r2SCAN meta-GGA predicts that Sr3P14 [#14] has a n(P 3p) per atom summed over filled states of 3.6 and a centroid of the occupied P 3p PDOS (E_VBM = 0) of -3.04 eV.
r2SCAN+rVV10 predicts that RbSb2 [#12] has a n(Rb 4p) per atom summed over filled states of 6.0, a centroid of the occupied Rb 4p PDOS (E_VBM = 0) of -12.32 eV, a n(Sb 5s) per atom summed over filled states of 1.7, a centroid of the occupied Sb 5s PDOS (E_VBM = 0) of -9.19 eV, a n(Sb 5p) per atom summed over filled states of 3.5 and a centroid of the occupied Sb 5p PDOS (E_VBM = 0) of -2.57 eV.
r2SCAN meta-GGA gives La5Ag4 [#12] a n(La 5d) per atom summed over filled states of 2.2, a centroid of the occupied La 5d PDOS (EF = 0) of -1.29 eV, a n(La 4f) per atom summed over filled states of 0.1, a centroid of the occupied La 4f PDOS (EF = 0) of -1.35 eV, a n(Ag 4d) per atom summed over filled states of 9.7 and a centroid of the occupied Ag 4d PDOS (EF = 0) of -5.26 eV.
r2SCAN+U gives KTlWF6 [#163] a n(W 5d) per atom summed over filled states of 3.3, a centroid of the occupied W 5d PDOS (E_VBM = 0) of -4.09 eV, a n(F 2p) per atom summed over filled states of 5.6 and a centroid of the occupied F 2p PDOS (E_VBM = 0) of -5.05 eV.
r2SCAN+U gives YCrTeO6 [#163] a n(Y 4d) per atom summed over filled states of 1.0, a centroid of the occupied Y 4d PDOS (E_VBM = 0) of -3.82 eV, a n(Cr 3d) per atom summed over filled states of 4.1, a centroid of the occupied Cr 3d PDOS (E_VBM = 0) of -1.95 eV, a n(Te 5s) per atom summed over filled states of 0.7 and a centroid of the occupied Te 5s PDOS (E_VBM = 0) of -9.95 eV.
r2SCAN meta-GGA gives NbFe4Pt5 [#123] a n(Nb 4d) per atom summed over filled states of 4.2, a centroid of the occupied Nb 4d PDOS (EF = 0) of -2.76 eV, a n(Fe 3d) per atom summed over filled states of 6.5, a centroid of the occupied Fe 3d PDOS (EF = 0) of -3.34 eV, a n(Pt 5d) per atom summed over filled states of 9.0 and a centroid of the occupied Pt 5d PDOS (EF = 0) of -3.89 eV.
r2SCAN meta-GGA predicts that KGdP4O12 [#14] has a n(P 3p) per atom summed over filled states of 1.1, a centroid of the occupied P 3p PDOS (E_VBM = 0) of -5.40 eV, a n(O 2p) per atom summed over filled states of 5.0 and a centroid of the occupied O 2p PDOS (E_VBM = 0) of -2.63 eV.
r2SCAN meta-GGA predicts that Ti12Al3Si [#47] has a n(Ti 3d) per atom summed over filled states of 2.9, a centroid of the occupied Ti 3d PDOS (EF = 0) of -1.29 eV, a n(Al 3p) per atom summed over filled states of 2.7, a centroid of the occupied Al 3p PDOS (EF = 0) of -2.31 eV, a n(Si 3p) per atom summed over filled states of 3.4 and a centroid of the occupied Si 3p PDOS (EF = 0) of -3.20 eV.
r2SCAN+rVV10 gives CrVTe4 [C2/m] a n(Cr 3d) per atom summed over filled states of 5.0, a centroid of the occupied Cr 3d PDOS (EF = 0) of -1.85 eV, a n(V 3d) per atom summed over filled states of 3.8, a centroid of the occupied V 3d PDOS (EF = 0) of -1.56 eV, a n(Te 5s) per atom summed over filled states of 1.8 and a centroid of the occupied Te 5s PDOS (EF = 0) of -10.95 eV.
r2SCAN meta-GGA gives TiNbPd [#129] a n(Ti 3d) per atom summed over filled states of 2.7, a centroid of the occupied Ti 3d PDOS (EF = 0) of -1.68 eV, a n(Nb 4d) per atom summed over filled states of 4.4, a centroid of the occupied Nb 4d PDOS (EF = 0) of -1.72 eV, a n(Pd 4d) per atom summed over filled states of 9.3 and a centroid of the occupied Pd 4d PDOS (EF = 0) of -3.41 eV.
r2SCAN meta-GGA gives Rb3HoTm2O6 [C2/m] a n(Rb 4p) per atom summed over filled states of 5.9, a centroid of the occupied Rb 4p PDOS (E_VBM = 0) of -10.03 eV, a n(Ho 5d) per atom summed over filled states of 1.3, a centroid of the occupied Ho 5d PDOS (E_VBM = 0) of -1.68 eV, a n(Tm 5d) per atom summed over filled states of 1.3 and a centroid of the occupied Tm 5d PDOS (E_VBM = 0) of -1.67 eV.
r2SCAN meta-GGA gives PbZn(SO4)2 [#148] a n(S 3p) per atom summed over filled states of 1.2, a centroid of the occupied S 3p PDOS (E_VBM = 0) of -6.12 eV, a n(O 2p) per atom summed over filled states of 4.9 and a centroid of the occupied O 2p PDOS (E_VBM = 0) of -2.88 eV.
r2SCAN meta-GGA gives ZrTiZn17 [#160] a n(Zr 4d) per atom summed over filled states of 3.9, a centroid of the occupied Zr 4d PDOS (EF = 0) of -1.98 eV, a n(Ti 3d) per atom summed over filled states of 3.3, a centroid of the occupied Ti 3d PDOS (EF = 0) of -1.32 eV, a n(Zn 3d) per atom summed over filled states of 10 and a centroid of the occupied Zn 3d PDOS (EF = 0) of -8.03 eV.
r2SCAN meta-GGA gives YPtSn2 [#129] a n(Y 4d) per atom summed over filled states of 2.0, a centroid of the occupied Y 4d PDOS (EF = 0) of -2.86 eV, a n(Pt 5d) per atom summed over filled states of 9.0, a centroid of the occupied Pt 5d PDOS (EF = 0) of -3.93 eV, a n(Sn 5s) per atom summed over filled states of 1.4 and a centroid of the occupied Sn 5s PDOS (EF = 0) of -7.82 eV.
r2SCAN meta-GGA predicts that Ti4InSnN2 [#187] has a n(Ti 3d) per atom summed over filled states of 2.8, a centroid of the occupied Ti 3d PDOS (EF = 0) of -2.61 eV, a n(In 5s) per atom summed over filled states of 1.1, a centroid of the occupied In 5s PDOS (EF = 0) of -5.97 eV, a n(In 5p) per atom summed over filled states of 2.3 and a centroid of the occupied In 5p PDOS (EF = 0) of -3.29 eV.
r2SCAN meta-GGA gives ordered ScMg0.5Zn2.5 [#38] a n(Sc 3d) per atom summed over filled states of 2.4, a centroid of the occupied Sc 3d PDOS (EF = 0) of -1.53 eV, a n(Zn 3d) per atom summed over filled states of 10 and a centroid of the occupied Zn 3d PDOS (EF = 0) of -7.40 eV.